DFT results

1. a-InGaZnO4 at a low density of 5.53 g/cm³, Ga atom (neighbours O at 1.82, 1.83 and 1.87 Å; H at 1.62 Å; nearest metal Ga at 3.05 Å; 1.62 Å from the defect) at an O vacancy holding one H (charge -1; as H on metal; the missing O was bonded to 1 In, 1 Ga and 1 Zn; nearest metals Ga at 1.8 Å, Zn at 1.9 Å, In at 2.6 Å, Ga at 2.8 Å and Ga at 3.4 Å): r2SCAN ΔSCF (remark: not checked against measurements; a learned potential made the glass; metals trap two of the electrons, and in HSE06 such forms are almost never as stable as charge +1; without the cell's charged background, about 0.2 eV higher per unit of positive charge) core-level Ga 2p binding-energy shift (relative to its element's mean in the defect-free film) 0.83 eV
2. β-gallium sesquioxide in C2/m, C replacing O adjacent to a Ga interstitial (C_O–Ga_i), charge +3, on the Ga site with 4 O at 1.84 to 1.87 Å and the O site with 3 Ga at 1.84 to 1.94 Å, atom: Ga with 3 O at 1.80 to 2.00 Å and 1 C at 1.91 Å, part of the defect: r2SCAN ΔSCF (remark: such values missed their lab check, which had only other elements) core-level Ga 2p binding-energy shift (relative to the mean over Ga's sites in the perfect crystal) 1.02 eV, initial-state part of the Ga 2p shift (relative to the mean over Ga's sites in the perfect crystal) 1.43 eV, final-state (screening) part of the Ga 2p shift (relative to the mean over Ga's sites in the perfect crystal) -0.41 eV